Simulation summary

With r2SCAN meta-GGA, we obtain for a Sc–W defect pair (Sc(Hf)–W(Hf)) in monoclinic hafnium oxide (P21/c, no. 14) (most stable configuration of each charge state) (remark: not checked against measurements) a relaxation volume in charge state +1 with the Fermi level at the valence band maximum of -5.9 Å^3, a defect relaxation volume in charge state +1 at E_F = E_CBM of -5.1 Å^3, a slope of defect formation energy vs. (001) biaxial tensile strain, charge state +1, Fermi level at VBM of 115 meV/% and a strain sensitivity of the charged-state formation energy at the VBM, q = +1, uniaxial tensile stress along [100], signed per unit tensile strain of 64 meV/%.

With LAK on r2SCAN geometries, we obtain for an O atom (of a hydroxyl; neighbours Zn at 1.96 Å (which has 3 O), Zn at 2.02 Å (4 O), Zn at 2.04 Å (4 O); H at 1.026 Å; 1.03 Å from the defect) at an O vacancy holding two H (charge +2; as one H on metal and a hydroxyl; the missing O was bonded to 4 Zn; nearest metals Zn at 1.7 Å, Zn at 2.0 Å, Zn at 2.2 Å, Zn at 2.6 Å and In at 3.1 Å) in a-In-Zn-O (cation ratio In:Zn = 1:5) (remark: such values missed their lab check; a learned potential made the glass; includes a lasting rearrangement of the glass) a ¹⁷O quadrupole coupling C_Q (eQV_zz/h) of 3.47 MHz and an asymmetry parameter of the nuclear quadrupole interaction of 0.85.

With GGA-PBEsol, we obtain for polar orthorhombic (Pca21) Hf0.5Zr0.5O2 with Al on 3.12% of the cation sites, Sc on 3.12% of the cation sites and compensating vacancies on 1.56% of the O sites (stress-free, one quasi-random Hf15Zr15AlScO63 cell, uniform polarization reversal with the polar and spacer layers swapping roles) (remark: not checked against measurements) a relative energy of the reversed state (initial state = 0, dopants not redistributed) of 20.4 meV per formula unit and a P_s = ΔP/2 along the c axis of 47.4 μC/cm².

With harmonic transition-state theory on RPBE//rev-vdW-DF2, we obtain for the reaction OOH* → OH* + O* on Pt(111) (remark: no saddle was found on the path) a log10 of the forward rate constant in s⁻¹ at 200 °C of 12.9, a log10 of the forward rate constant in s⁻¹ at 300 °C of 13.0, a log10 of the forward rate constant in s⁻¹ at 400 °C of 13.1 and a log10 of the site-normalized backward rate constant in s⁻¹ at unit coverages, 300 °C of -0.2.

Calculations on the etch step *TiCl + HF(g) → *TiCl-F + H (on 1 O) (HF splitting its H-F bond) on chlorinated (110) face of rutile-phase TiO2 carrying 2.6 terminally bound and 2.6 bridge-bonded chlorine atoms per nm² (simulation cell with a 1.15 nm² cross-section parallel to the surface) with r2SCAN+rVV10 (remark: includes the strain of a crowded layer; other bonds change too; sensitive to the slab's thickness; the product isn't quite the equation's) yield a ZPVE correction to ΔE_rxn (product relative to separated reactants) of 0.09 eV.

With HSE06 on r2SCAN geometries, we obtain for an In atom (bonded to 6 O; 3.80 Å from the defect) at an O vacancy with one H 3.3 Å away (charge -1; as H on metal; the missing O was bonded to 2 In and 2 Zn; the metals nearest to the vacant site are In at 1.6 Å, Zn at 1.8 Å, Zn at 2.0 Å, Zn at 2.3 Å and Zn at 3.6 Å) in amorphous InGaZnO_x (In/Ga/Zn molar ratio 5/1/6) (remark: such values missed their lab check, which had only other elements; a learned potential made the glass; it may ionize in a larger cell; metals trap two of the electrons, and in HSE06 such forms are almost never as stable as charge +1; the sign means little, as η is near 1) a quadrupole coupling constant C_Q of ¹¹⁵In of 179 MHz.

Calculations on an antiparallel bilayer of H-WTe2 on GaS in AbbA CbC stacking (bottom-up stacking notation, uppercase anions, strained into a commensurate 1×1 cell) with rev-vdW-DF2 (remark: not checked against measurements; sensitive to the choice of valence shells) yield an energy difference from the AbbA BaB stacking order of 14.57 meV per unit cell and a vdW gap d_vdW (atomic plane to atomic plane) of 3.348 Å.

Calculations on Co (cobalt) (Fm-3m, no. 225) (under uniaxial tension along [100], all other stress components relaxed) with GGA-PBEsol (remark: past the first instability in PBEsol) yield a magnetic moment per 1-atom cell at 30% tensile strain of 1.8 μB, a magnetic moment per 1-atom cell at 32.5% tensile strain of 1.81 μB, a magnetic moment per 1-atom cell at 35% tensile strain of 1.81 μB, a magnetic moment per 1-atom cell at 37.5% tensile strain of 1.83 μB, a magnetic moment per 1-atom cell at 40% tensile strain of 1.84 μB and a magnetic moment per 1-atom cell at 42.5% tensile strain of 1.85 μB.